reaction Ni(tmeda)Cl2(g) + HCOOH(g) → Ni(s) + tmeda(g) + CO2(g) + 2 HCl(g), tmeda: tetramethylethylenediamine; RPBE//rev-vdW-DF2 (remark: this method missed its lab check, putting depositions too far uphill); reaction energy from total electronic energies 0.20 eV; Gibbs free energy change at 200 °C for gaseous reactants and products each at 1 bar -1.50 eV; Gibbs free energy change at 300 °C for gaseous reactants and products each at 1 bar -1.80 eV; Gibbs free energy change at 400 °C for gaseous reactants and products each at 1 bar -2.09 eV
reaction 1/2 [Cu(Me-amd)]2(g) + Al(CH3)3(g) → Cu(s) + Al(Me-amd)(CH3)2(g) + CH3(g), Me-amd: N,N'-dimethylacetamidinate; rev-vdW-DF2 (remark: this method missed its lab check, putting depositions too far uphill); reaction energy from total electronic energies -0.20 eV; Gibbs free energy change at 200 °C for gaseous reactants and products each at 1 bar -0.65 eV; Gibbs free energy change at 300 °C for gaseous reactants and products each at 1 bar -0.73 eV; Gibbs free energy change at 400 °C for gaseous reactants and products each at 1 bar -0.80 eV
reaction Ti(N(CH3)2)2Cl2(g) + 3 SiH2I2(g) → TiSi2(s) + 2 CH3NCH2(g) + SiCl2(g) + H2(g) + 6 HI(g); r²SCAN+rVV10//rev-vdW-DF2 (remark: this method missed its lab check, putting depositions too far uphill); reaction energy from total electronic energies 8.93 eV; Gibbs free energy change at 200 °C for gaseous reactants and products each at 1 bar 4.60 eV; Gibbs free energy change at 300 °C for gaseous reactants and products each at 1 bar 3.83 eV; Gibbs free energy change at 400 °C for gaseous reactants and products each at 1 bar 3.07 eV
the reaction Pt(MeCp)(CH3)3(g) + 3/4 HCHO(g) → Pt(s) + cyclo[C(CH2)CHCHCHCH](g) + 3/2 C2H2(g) + 3/4 CO(g) + 17/4 H2(g); optB88-vdW//rev-vdW-DF2 (remark: this method missed its lab check, putting depositions too far uphill); reaction energy from total electronic energies 4.95 eV; Gibbs free energy change at 200 °C for gaseous reactants and products each at 1 bar 0.47 eV; Gibbs free energy change at 300 °C for gaseous reactants and products each at 1 bar -0.26 eV; Gibbs free energy change at 400 °C for gaseous reactants and products each at 1 bar -1.00 eV